DFT results

Q: What does PBEsol give for AuCuO (No. 67) (remark: doubtful)?
A: The highest zone-centre vibration of the computed cell is 672.2 cm⁻¹.

Task: estimate the GFN1-xTB (tight binding) result for SiSn (Cm) (-1.5% biaxial strain in the (001) plane).
Answer: volume 26 Å³ per atom

Q: What does PBEsol give for FePdB2 (No. 38)?
A: The net magnetic moment is 0.3 μB per atom.

Q: What does LDA give for CaNiGeH (No. 129)?
A: The calculated band gap is 0.0 eV.

Task: estimate the r²SCAN+rVV10 result for VNbSe4 (No. 187).
Answer: net magnetic moment 0.2 μB per atom

Task: estimate the r²SCAN+rVV10 result for In6Te2Se3S (No. 8).
Answer: calculated band gap 0.8 eV

Task: estimate the rev-vdW-DF2 result for TiSn2Se6 (No. 164).
Answer: calculated band gap 0.0 eV

Q: What does PBEsol give for SrTaZn4Sb4 (No. 10)?
A: The density of states within about 0.2 eV of the Fermi level is 0.411 states/eV per atom.